Simulation summary

formula & symmetry & theory & remark & result \\
\hline
BaO$_{5}$RuSn & R3m & HSE06 & the magnetic order is undecided & largest atomic moment 1.64 μB; magnetisation 0.00 T \\
NaMgScTeO6 & P21 & r2SCAN & - & density 4.81 g/cm³; energy above competing phases 14 meV/atom; cohesive energy 4.98 eV/atom \\
Fe$_{2}$Ni & I4/mmm & r2SCAN & - & magnetic moment 2.09 μB per atom \\
Fe$_{8}$Nb$_{7}$Sb$_{8}$ & F$\bar{4}$3m & r2SCAN & - & formation energy -0.15 eV per atom \\
Br$_{32}$Cd$_{17}$ & R$\bar{3}$m & r2SCAN+rVV10 & - & shear modulus 10 GPa; Young's modulus 27 GPa \\
Mn$_{2}$S$_{5}$SiZn & Cmm2 & r2SCAN & - & density 3.13 g/cm³; energy above competing phases 11 meV/atom; cohesive energy 4.00 eV/atom \\
BaCrHfO$_{6}$ & P$\bar{1}$ & r2SCAN & - & density 6.07 g/cm³; energy above competing phases 64 meV/atom \\
MoNaO$_{6}$Re$_{2}$ & P$\bar{1}$ & r2SCAN & - & volume 11.0 Å³ per atom \\
AlCo$_{7}$ & P$\bar{6}$m2 & r2SCAN & - & magnetic moment 1.45 μB per atom \\
Ba$_{3}$Cr$_{2}$S$_{7}$ & P2$_{1}$/m & r2SCAN & the magnetic order is undecided & magnetic moment 0.33 μB per atom \\
BMn$_{3}$Si(11$\bar{2}$0) & P$\bar{6}$m2 & r2SCAN & - & work function 4.30 eV \\
Ca$_{2}$P$_{4}$Pt & P2$_{1}$/c & the learned potential PET-MAD, at its own relaxed structure and not DFT's & - & volume in a learned potential, at its own relaxed structure 20.49 Å³ per atom; formation energy in a learned potential, at its own relaxed structures -1.032 eV per atom; energy above rivals in a learned potential, at its own relaxed structures 32 meV per atom \\